First-principles data

crystal, symmetry, system, method, ρ [g cm⁻³], average nearest-neighbor distance ⟨dNN⟩ [Å], a [Å], lattice constant b [Å], unit-cell edge length c [Å]
HgCaBaP2, P1, ordered P1 structure with 57% unlike-atom pairs, r2SCAN, 5.386, 2.789, 8.504, 8.510, 8.796